At the r2SCAN+rVV10 level, the sodium indium telluride NaInTe2 in I-42d shows a computed band gap of 1.8 eV. According to DD-RSH-CAM with spin-orbit coupling, K2PdTe2 in Immm has a computed band gap of 1.1 eV. Experimentally, Ni2ZrAl (Fm-3m) has a band gap of 0 eV (Heusler, a metal, no gap). At the r2SCAN level, L21 Ni2ZrAl shows a computed band gap of 0.0 eV. Experimentally, CaGdAlO4 (I4/mmm) has a band gap of 4.5 eV (single crystal). At the HSE06 level, the calcium gadolinium aluminum oxide CaGdAlO4 in Aem2 shows a computed band gap of 5.1 eV.